Calculated properties

With GW (G0W0@r²SCAN), we obtain for Mg3MoN4 [Pmn2_1, no. 31] a calculated E_gap of 4.7 eV.
With r2SCAN, we obtain for CaIr2Ga2 [P4/nmm, no. 129] an ε_2 at 3 eV excluding the intraband (Drude) term of 11 and an ε_2 at 5 eV excluding the intraband (Drude) term of 4.9.